Computed values

[HSE] α-aluminum oxide (R-3c, no. 167), copper atom occupying an aluminum lattice site, charge +1, spin 1/2, about C1 symmetry, nucleus: Al with 6 O at 1.84 to 1.96 Å, 2.81 Å from the atom with the most spin (remark: the isotropic part lacks core polarization): smallest-magnitude principal value of the ²⁷Al hyperfine tensor = -6.52 MHz, intermediate-magnitude principal value of the ²⁷Al hyperfine tensor = -7.65 MHz, largest-magnitude principal value of the ²⁷Al hyperfine tensor = -8.58 MHz
[HSE] wurtzite AlN (P63mc), interstitial H next to interstitial N, charge -1, spin 1/2, about Cs symmetry, nucleus: Al with 5 N at 1.92 to 1.99 Å, 1.94 Å from the atom with the most spin, mean of 2 alike (remark: this charge is never the stable one; the isotropic part lacks core polarization): smallest-magnitude principal value of the ²⁷Al hyperfine tensor = -21.8 MHz, intermediate-magnitude principal value of the ²⁷Al hyperfine tensor = -28.0 MHz, largest-magnitude principal value of the ²⁷Al hyperfine tensor = -29.7 MHz